{"compound": "gas-phase reaction Sn(NMe2)4 + H2O → Sn(NMe2)3(OH) + HNMe2", "method": "PBE0-D3(BJ)", "size of the imaginary frequency along the reaction coordinate at the transition state [1/cm]": 926, "RTS(O-H) for bond breaking [Å]": 1.194, "RTS(Sn-N) for bond breaking [Å]": 2.164, "dTS(N-H), forming bond [Å]": 1.295, "dTS(Sn-O), forming bond [Å]": 2.364}
{"compound": "gas-phase dissociative ionization e⁻ + SiBr(NMe2)3 → Si(NMe2)3 + Br⁺ + 2 e⁻", "method": "ωB97M-V//ωB97X-D3(BJ)", "remark": "not checked against measurements", "0 K thermochemical threshold energy [eV]": 16.12}
{"compound": "Si(110), with one H on each top Si atom", "system": "AsH3 adsorbed, 1.25 nm² cell", "method": "r2SCAN+rVV10", "remark": "not checked against measurements", "adsorption energy for molecular (undissociated) adsorption, negative if favorable [eV]": -0.15}
{"compound": "amorphous InGaZnO4", "system": "H atom (neighbours In at 1.79 Å (which has 5 O), In at 1.79 Å (5 O); nearest O at 2.45 and 2.49 Å) at interstitial H (charge -1; as H on metal; nearest metals In at 1.8 Å, In at 1.8 Å, Ga at 2.7 Å, Ga at 3.1 Å and In at 3.2 Å)", "method": "HSE06 on r2SCAN geometries", "remark": "such values missed their lab check, which had only other elements; a learned potential made the glass; usually not the lowest form at this charge", "C_Q (e²qQ/h) of ²H [MHz]": 0.108, "EFG asymmetry parameter η": 0.03}
{"compound": "gaseous CHF2O", "system": "name: difluoromethoxy radical", "method": "ωB97M-V without VV10//ωB97X-D3(BJ)", "remark": "not checked against measurements", "α_iso (static, electronic) [Å³]": 3.18}
{"compound": "vacancy-compensated Ca-doped Pca2₁ Hf0.5Zr0.5O2, Ca on 3.12% of cation sites and vacancies on 1.56% of O sites", "system": "(111) film at +1% biaxial strain, one quasi-random Zr16Hf15CaO63 cell, uniform polarization reversal through the tetragonal structure", "method": "r2SCAN+rVV10", "remark": "this method missed its lab check; real films switch at far lower fields", "theoretical intrinsic coercivity from the steepest slope of the polarization-reversal path, forward [MV/cm]": 10.4, "backward intrinsic coercive field (maximum-slope estimate from the switching path) [MV/cm]": 7.6}
{"compound": "the gas-phase reaction SbH2(OMe) → SbH3 + HCHO", "method": "ωB97M-V//PBE0-D3(BJ)", "remark": "not checked against measurements", "enthalpy of reaction at 298 K [kJ/mol]": 86.7, "Gibbs energy change on reaction at 298 K and 1 bar [kJ/mol]": 44, "Gibbs energy change on reaction at 500 K and 1 bar [kJ/mol]": 15, "Gibbs energy change on reaction at 700 K and 1 bar [kJ/mol]": -13}
{"compound": "anatase-type TiO2 doped with 2 Ti-site Ga and 2 O-site Cl per 8 formula units", "system": "lowest arrangement found, stress-free, space group P21, the ideal anatase cell's axes a ≤ b, single domain at 0 K and fixed strain", "method": "r2SCAN+rVV10 with PBEsol's Born charges and ε∞", "remark": "this method missed its lab check; the anatase cell is probably only metastable", "orientationally averaged static dielectric constant": 24.6, "total (electronic + ionic) dielectric constant along a": 30.0, "static dielectric tensor component εbb": 30.0, "total (ionic + electronic) dielectric constant in the c direction": 13.8}
{"compound": "Pt", "space_group": "Fm-3m", "system": "freestanding (110) thin film (t = 1.8 nm), 13 atomic layers, 300 K, current along [1-10]", "method": "PBEsol + non-self-consistent spin-orbit coupling", "remark": "not checked against measurements", "ballistic conductance per unit width [G₀/nm]": 31.2, "ballistic conductance per unit area [×10¹⁵ S/m²]": 1.34, "Sharvin conductance per unit area relative to the bulk value": 0.763, "bulk-normalized conductivity (CRTA, same τ as bulk)": 0.569}
{"compound": "gaseous MoH(CO)3", "system": "name: tricarbonylhydridomolybdenum", "method": "ωB97X-D3(BJ)", "q_Hirshfeld(Mo) [e]": 0.44, "q_Hirshfeld(H) [e]": -0.16, "lowest sum of C and O Hirshfeld charges within one carbonyl ligand [e]": -0.10, "maximum Hirshfeld partial charge among the CO ligands [e]": -0.09, "Mo Hirshfeld spin population": 0.57, "H Hirshfeld spin population": 0.08}
{"compound": "Zr solute atom at the Σ9 (114) symmetric tilt grain boundary about the [1-10] axis in body-centred cubic Mo", "system": "one solute atom per 0.84 nm²", "method": "DFT-r2SCAN", "remark": "only its sign was checked against measurements", "change in Griffith work of interfacial separation per solute atom (Rice-Wang, negative if embrittling), solute at the energetically preferred site on either fracture surface [eV]": 0.32, "work of separation with solute minus that without, per area (solute at the most stable site of either fracture surface) [J m⁻²]": 0.06}
{"compound": "amorphous oxide with a metal composition of In:Ga:Zn = 3:2:1", "system": "O atom (bonded to 1 In and 2 Ga; 2.52 Å from the defect) at interstitial H (charge -1; as a hydroxyl; nearest metals Ga at 2.4 Å, In at 2.8 Å, In at 2.9 Å, In at 3.1 Å and Ga at 3.1 Å)", "method": "LAK on r2SCAN geometries", "remark": "such values missed their lab check; a learned potential made the glass; metals trap two of the electrons, and in HSE06 such forms are almost never as stable as charge +1; includes a lasting rearrangement of the glass", "¹⁷O quadrupolar coupling constant C_Q [MHz]": 4.54}
{"compound": "amorphous In-Ga-Zn oxide (In:Ga:Zn = 1:1:4)", "system": "Zn atom (bonded to 4 O; 3.38 Å from the defect) at an O vacancy (charge 0; the missing O was bonded to 1 Ga and 2 Zn; nearest metals Ga at 1.5 Å, Zn at 1.7 Å, Zn at 1.7 Å, Zn at 3.4 Å and Zn at 3.4 Å)", "method": "HSE06 on r2SCAN geometries", "remark": "such values missed their lab check; a learned potential made the glass; the sign means little, as η is near 1", "C_Q(⁶⁷Zn) [MHz]": 16.1}
{"compound": "amorphous In-Ga-Zn oxide (In:Ga:Zn = 1:1:2)", "system": "O atom (bonded to 2 Ga and 1 Zn; 3.23 Å from the defect) at interstitial H (charge +1; as a hydroxyl; nearest metals Ga at 2.5 Å, Zn at 2.6 Å, Zn at 2.6 Å, Ga at 2.7 Å and In at 2.7 Å)", "method": "DFT-r2SCAN", "remark": "not checked against measurements; a learned potential made the glass; without the cell's charged background, about 0.2 eV higher per unit of positive charge; with the core hole its sign may differ", "initial-state O 1s binding energy relative to the average for oxygen in the defect-free film [eV]": 0.07, "initial-state oxygen 1s core-electron binding energy minus that of the same atom without the defect [eV]": -0.06}
{"compound": "gas-phase reaction BaCl2 → BaCl + Cl", "method": "a collision-limit estimate on CCSD(T)//PBE0-D3(BJ)", "remark": "not checked against measurements", "log10 k∞ (s⁻¹), upper bound, 200 °C": -36.6, "log10 k∞ (s⁻¹), upper bound, 300 °C": -27.5, "log10 k∞ (s⁻¹), upper bound, 400 °C": -21.1}
{"compound": "CsCl-type NiAl(110) / Ta-terminated rock-salt TaN(111) (3 atomic planes) / CsCl-type NiAl(110) junction", "system": "listed from the bottom up, matched at 8:11:8 surface cells, strained by up to 2.4%, each crystal's close-packed rows turned from the last one's by 8° then 8°", "method": "LAK + Landauer transport", "remark": "the same calculation in r2SCAN missed its lab check on sharp joins of pure metals; an idealized interface", "RA product [fΩ m²]": 1.67, "average probability of electron reflection [%]": 63.1, "conductance per area from the Landauer formula [×10¹⁵ S/m²]": 0.3789}
{"compound": "CaSi", "space_group": "Cmcm", "system": "Si(i) center", "method": "DFT-r2SCAN", "remark": "not checked against measurements; a lower path may exist; uses lower magnetic states in which it wasn't relaxed", "ΔVm (c axis) [Å³]": -5.1, "Vineyard attempt frequency along c [THz]": 4.0, "modulus of the saddle-point imaginary phonon frequency for c-axis migration [THz]": 2.6}
{"compound": "nitrogen substituting for oxygen in amorphous indium gallium zinc oxide (In:Ga:Zn = 1:4:1)", "system": "at an O site originally bonded to Ga at 1.81 Å, Ga at 1.87 Å, Zn at 1.94 Å", "method": "HISS", "remark": "a learned potential made the glass; not checked against measurements, and a related check on crystals missed; a single hole may be bound too weakly; one site in one model", "(+/0) donor level below the conduction band [eV]": 1.72, "(0/−) acceptor level below the conduction band [eV]": 1.40, "(+/0) donor level above the valence band [eV]": 2.27, "(0/−) acceptor level above the valence band [eV]": 2.59}
{"compound": "wet-chemical oxidation of the Si-H bond in Si(OH)2F-H with an aqueous H2O2 solution", "system": "3 further explicit waters, etchant at 1 mol/L, multistep oxidation", "method": "LC-ωPBE-D3(BJ)/SMD//B3LYP-D4", "remark": "this method missed its lab check", "free energy of the pre-reaction complex with respect to the isolated reactants at 25 °C [kJ/mol]": 19.0, "ΔG_TS1 vs. isolated reactants (Si–O bond making plus 2 H transfers, T = 25 °C) [kJ/mol]": 68.0, "ΔG(separated reactants → intermediate adduct) at 25 °C [kJ/mol]": 56.4, "Gibbs energy of the second transition state relative to the separated reactants (H-O forms, Si-H breaks, O-O breaks and 2 H transfers, 25 °C) [kJ/mol]": 120.6, "Gibbs free energy of the product complex relative to the separated reactants at 25 °C [kJ/mol]": -434.3}
{"compound": "symmetric Σ5 [001] tilt grain boundary on the (210) plane of CsCl-type NiAl containing S in place of Ni", "system": "2.73 solute atoms per nm²", "method": "PBEsol + Landauer transport", "remark": "the same calculation in r2SCAN missed its lab check on pure metals' clean boundaries; the solute changed the boundary's structure; may not be converged", "ΔγGB (specific resistance change from the clean GB) [fΩ m²]": 0.341, "RA product [fΩ m²]": 1.12, "average probability of electron reflection [%]": 53.5, "conductance per area from the Landauer formula [×10¹⁵ S/m²]": 0.4756}
{"compound": "SiH2Cl* -> SiHCl* + H* on PtSi(011) with Si termination, in the b < a < c setting", "method": "optB88-vdW//rev-vdW-DF2", "remark": "not checked against measurements", "ΔrE for separately adsorbed species [eV]": -0.27}
{"compound": "tetragonal WSi2", "method": "LAK", "remark": "not checked against measurements", "resistivity–mean free path product for transport along a, constant-λ approximation [×10⁻¹⁶ Ω m²]": 56.5, "resistivity–mean free path product for transport along c, constant-λ approximation [×10⁻¹⁶ Ω m²]": 48.9, "directionally averaged resistivity–mean free path product, constant-λ approximation [×10⁻¹⁶ Ω m²]": 53.7}
{"compound": "amorphous HfO2 with 6.7 OH per nm²", "system": "CF3COOH adsorbed, 1.19 nm² cell, gas at 10 Pa", "method": "transition-state theory on optB88-vdW//r2SCAN+rVV10", "remark": "not checked against measurements; one patch of a glass that a learned potential made", "log₁₀ of the equilibrium fractional surface coverage of the undissociated molecule at 250 °C, reactions excluded": -3.1}
{"compound": "α-quartz SiO2", "space_group": "P3221", "system": "C on Si's site next to S on O's site, charge 0, C1 symmetry, atom: the defect's C, with 3 O and 1 S as neighbours", "method": "DFT-r2SCAN", "highest local vibrational mode (LVM) frequency with only this atom allowed to move [1/cm]": 967, "Einstein-oscillator wavenumber ν̃_E for one atom vibrating along its second-stiffest axis in an otherwise rigid lattice [1/cm]": 896, "Einstein wavenumber along the softest principal axis (all other atoms fixed) [1/cm]": 824}
{"compound": "cubic Sc2O3", "space_group": "Ia-3", "system": "H migration by the interstitial mechanism, path: the lowest for long-range travel, charge +1", "method": "DFT-r2SCAN", "remark": "not checked against measurements", "energy barrier to migration with the cell volume changed hydrostatically by -1.5% [eV]": 0.934, "energy barrier to migration with the cell volume changed hydrostatically by +1.5% [eV]": 0.907, "lowest migration barrier over all orientations under -2% biaxial strain in the (001) plane [eV]": 0.896, "lowest migration barrier over all orientations under +2% biaxial strain in the (001) plane [eV]": 0.850, "activation energy for migration in the most favorable orientation, uniaxially stressed along [110] to -1% strain [eV]": 0.923, "activation energy for migration in the most favorable orientation, uniaxially stressed along [110] to +1% strain [eV]": 0.907}
{"compound": "gas-phase dissociation Sb(SiMe3)3 → Sb(SiMe3)2 + SiMe3", "method": "B2GP-PLYP-D3(BJ)//ωB97X-D3(BJ)", "remark": "not checked against measurements", "bond dissociation energy at 0 K [eV]": 2.79}
{"compound": "amorphous In-Ga-Zn oxide (In:Ga:Zn = 2:1:2)", "system": "Zn atom (bonded to 4 O; 3.66 Å from the defect) at interstitial H (charge -1; as H on metal; nearest metals Zn at 1.8 Å, In at 1.9 Å, Zn at 2.4 Å, In at 3.3 Å and Zn at 3.4 Å)", "method": "DFT-r2SCAN", "remark": "such values missed their lab check; a learned potential made the glass; usually not the lowest form at this charge", "C_Q(⁶⁷Zn) [MHz]": -10.7, "EFG asymmetry parameter η": 0.37}
{"compound": "Ir(111) slab, initially bare, with Cl surface coverage of 5.2 atoms per square nanometre", "system": "0.76 nm² cell", "method": "r2SCAN+rVV10", "remark": "this method missed its lab check on level shifts", "work function [eV]": 4.92, "work function change relative to the unmodified surface [eV]": -0.73}
{"compound": "SiO* on Al-terminated Al3Ti(110)", "method": "rev-vdW-DF2", "remark": "this method missed its lab check on binding energies; some starts fell apart, so it may be short-lived", "ΔG_ads (harmonic approximation, 200 °C, 10 Pa) [eV]": -1.33, "ΔG_ads (harmonic approximation, 300 °C, 10 Pa) [eV]": -1.08, "ΔG_ads (harmonic approximation, 400 °C, 10 Pa) [eV]": -0.83}
{"compound": "gaseous CN", "system": "name: cyano radical", "method": "r2SCAN-D4//ωB97X-D3(BJ)", "remark": "this method's mean absolute error is over its lab check's limit", "EA_adiab [eV]": 3.78}
{"compound": "4H-SiC", "space_group": "P63mc", "system": "F(C) center, 4H polytype, hexagonal (h) C site, charge +3, no free-carrier scattering, 1e20 defects/cm³", "method": "r2SCAN + T-matrix and Boltzmann transport", "remark": "this method missed its lab check on dopants that give free carriers; the defect's scattering is probably a little low; rough, as a distortion around the defect is nearly unstable", "mean defect scattering rate of 2 THz phonons [ns⁻¹]": 0.83, "mean defect scattering rate of 3 THz phonons [ns⁻¹]": 16, "mean defect scattering rate of 4 THz phonons [ns⁻¹]": 210, "mean defect scattering rate of 6 THz phonons [ns⁻¹]": 56, "mean defect scattering rate of 8 THz phonons [ns⁻¹]": 110, "mean defect scattering rate of 12 THz phonons [ns⁻¹]": 79}
{"compound": "Ga-substituted Si3Ge (P-4m2, 4.17% of the Si sublattice, dopant concentration 1.5×10²¹ cm⁻³)", "system": "ordered alloy, periodic array of neutral dopants, site beside 2 Si and 2 Ge, at the undoped r2SCAN lattice, site symmetry mm2, no spin-orbit coupling", "method": "LAK on r2SCAN geometries", "remark": "not checked against measurements; another form is close in energy, and other methods may prefer it", "free holes per dopant": 1}